DFT results

Task: estimate the GGA-PBEsol result for Y₂Al(010) surface (No. 62) (10.1 Å film).
Answer: D(E) averaged from about 0.2 eV below to about 0.2 eV above E_F 1.137 states/eV per atom

Task: estimate the OFR2 result for the V_Au× defect (next to 12 Au) in Au₄Ag (No. 139) (25-atom cell).
Answer: D(E) averaged from about 0.4 eV below to about 0.4 eV above E_F 0.267 states/eV per atom

Task: estimate the PET-MAD-S 1.6 (machine-learned potential) result for InGaBi₂(110) surface (No. 122) (6.9 Å film).
Answer: γ_surf 0.39 J m-2

Task: estimate the HSE result for Ni₃Cu(100) surface (No. 44) (7.4 Å film).
Answer: magnetic moment per atom 0.58 μ_B/atom

Q: What does PET-MAD-S 1.6+D3(BJ) (machine-learned potential) give for Cd₃MgZn₂Se₅Te (No. 8)?
A: The E_f is -0.85 eV per atom.

Task: estimate the HSE result for Ta₅Mo₂(001) surface (No. 12) (7.2 Å film) (remark: doubtful: it includes the strain energy of another functional's geometry).
Answer: γ_surf 3.29 J m-2

Q: What does MACE-MPA-0 (machine-learned potential) give for Ti₄Ge₂SnPb (No. 10)?
A: The volume is 19.2 Å³ per atom.

Q: What does HSE give for Ga₂Al₃P₅ (No. 119)?
A: The calculated largest energy gap near the Fermi level is 2.264 eV and the calculated E_gap (HOMO-LUMO) is 2.264 eV.

Q: What does rVV10 give for UIrSi₃ (No. 107)?
A: The D(E) averaged from about 0.4 eV below to about 0.4 eV above E_F is 1.015 states/eV per atom, the spin polarisation in the vicinity of the Fermi level is 62.29 % and the maximum local spin moment is 2.141 μ_B.

Q: What does GGA-PBEsol give for the Hg_Zn defect in ScHf₂Rh₄Zn (No. 166) (1 in 4)?
A: The D(E) averaged from about 0.4 eV below to about 0.4 eV above E_F is 0.556 states/eV per atom.

Task: estimate the GGA-PBEsol result for Co3PtPd (R3m).
Answer: D(E) averaged from about 0.4 eV below to about 0.4 eV above E_F 1.060 states/eV per atom, spin polarisation in the vicinity of the Fermi level -62.90 % and maximum local spin moment 1.904 μ_B

Task: estimate the GGA-PBEsol result for the V_Ba× defect (next to 3 I, 1 Pd and 2 Se) in Ba₄PdSeI₂ (No. 10) (32-atom cell, from the pure elements).
Answer: E_f 1.28 eV